First-principles data

According to PBEsol, LiRbKAs (space group F-43m) (remark: without LO-TO splitting) has a top optical phonon of 150 cm⁻¹. According to MACE-MPA-0 (machine-learned potential), SiCN<sub>2</sub> (space group Pmn2<sub>1</sub>) (+1% biaxial strain in the (001) plane) has an energy relative to the unstrained cell of 2.349 meV/atom and a mean in-plane stress, positive in tension of 3.933 GPa. According to PBEsol, AlLu (space group Pm-3m) has a density of states within about 0.2 eV of the Fermi level of 0.402 states/eV per atom, a mean Fermi velocity of 6.366 10⁵ m/s, a shear modulus (Hill average) of 39.67 GPa, a Young's modulus (Hill average) of 100.7 GPa, an elastic constant C11 of 89.96 GPa and an elastic constant C12 of 64.11 GPa. According to HSE06, SrNiAuAg (space group R3m) (remark: without LO-TO splitting) has a top optical phonon of 195 cm⁻¹. At the r²SCAN+D3(BJ) level, rubidium monosilicide (RbSi) (space group P3m1) shows a density of states within about 0.2 eV of the Fermi level of 0.333 states/eV per atom. At the PET-OMat-S+D3(BJ) (machine-learned potential) level, Sn3Si2Ge (space group Imm2) (-1.5% biaxial strain in the (001) plane, other dimensions held) (remark: without LO-TO splitting) shows a top optical phonon of 396 cm⁻¹. At the r²SCAN level, Sn<sub>2</sub>CoI<sub>6</sub> (space group C2/m) (on the lattice of CoPb2I6) shows a net moment of 0.33 μB per atom. At the HSE06 level, AgMoHf<sub>2</sub> (space group P4/mmm) shows a bulk modulus of 124 GPa. According to r²SCAN+rVV10, CoPtW2P4 (space group P-3m1) has an energy of formation of -0.45 eV per atom. At the r²SCAN level, ZnRu<sub>2</sub>W (space group Fm-3m) shows a density of states within about 0.2 eV of the Fermi level of 0.119 states/eV per atom, a Drude plasma energy (mean over directions) of 2.453 eV and a resistivity times mean free path, ρλ (mean over directions) of 44.38 10⁻¹⁶ Ω m². According to PET-OMat-S (machine-learned potential), Ag10PtAu (space group Fmmm) has a shear modulus (Hill average) of 25.68 GPa, a Young's modulus (Hill average) of 70.83 GPa, a highest zone-centre vibration of the computed cell of 159.2 cm⁻¹, an energy of mixing from Ag5Pt and Ag5Au in the Pmmm structure of -3.300 meV/atom, a Poisson's ratio (Hill average) of 0.379 and a longitudinal speed of sound in a polycrystal of 3.373 km/s. At the r²SCAN+SOC level, Zn<sub>4</sub>Si (space group Im-3m) shows a density of states within about 0.2 eV of the Fermi level of 0.293 states/eV per atom. According to PBEsol, ZnCdSn2P2As2 (space group C2) has a lowest optical phonon at the zone centre (negative if imaginary) of 56.82 cm⁻¹. At the PBEsol+D3 level, Cs4AuCuAs2 (space group C2/m) shows a volume of 32.5 Å³ per atom. At the BEEF-vdW level, ScTeBr (space group C2/m) shows a hole mass (harmonic mean over directions) of 0.702 m_e. According to r²SCAN, Al<sub>2</sub>GaZr (space group I4/mmm) has a density of states within about 0.2 eV of the Fermi level of 0.291 states/eV per atom, a mean Fermi velocity of 7.164 10⁵ m/s, a Drude plasma energy (mean over directions) of 4.927 eV, a Drude plasma energy (in the basal plane) of 5.111 eV, a Drude plasma energy (along c) of 4.538 eV and a resistivity times mean free path, ρλ (mean over directions) of 15.73 10⁻¹⁶ Ω m². According to MACE-MPA-0 (machine-learned potential), Pt<sub>4</sub>InHf<sub>5</sub> (space group C2/m) has an energy of formation of -0.81 eV per atom. At the PET-OMAD-S (machine-learned potential) level, ScHf5 (space group P-62m) shows a lowest optical phonon at the zone centre (negative if imaginary) of 86.05 cm⁻¹. At the HSE06 level, ordered ZrTa<sub>0.5</sub>Nb<sub>0.5</sub>O<sub>4</sub>F (space group P2) (+2.25% biaxial strain in the (001) plane, other dimensions held) shows a mean distance to the nearest neighbour of 1.953 Å, a shortest distance from Zr to its first shell of neighbours of 2.036 Å and a longest distance from Zr to its first shell of neighbours of 2.424 Å. According to mBEEF, ordered Ge<sub>0.5</sub>Si<sub>0.5</sub>C (space group P-4m2) (+3% biaxial strain in the (001) plane, other dimensions held) has an energy relative to the unstrained cell of 31.01 meV/atom and a mean in-plane stress, positive in tension of 14.68 GPa. According to PBEsol+SOC, Al<sub>2</sub>Rh<sub>3</sub>Fe (space group P4/mmm) has a density of states within about 0.2 eV of the Fermi level of 0.534 states/eV per atom, a largest spin moment on one atom of 3.129 μB and a largest orbital moment on one atom, in size of 0.066 μB. According to r²SCAN, PbCdRhIr (space group F-43m) has an energy of formation of 0.11 eV per atom. At the PBEsol level, ZnAg<sub>2</sub>GeTe<sub>4</sub> (space group I-4) (+2.4% shear strain between [100] and [001]) (remark: without LO-TO splitting) shows a top optical phonon of 213 cm⁻¹. According to r²SCAN, Co<sub>3</sub>Ni<sub>2</sub> (space group I4/mmm) has a lowest optical phonon at the zone centre (negative if imaginary) of 177.3 cm⁻¹.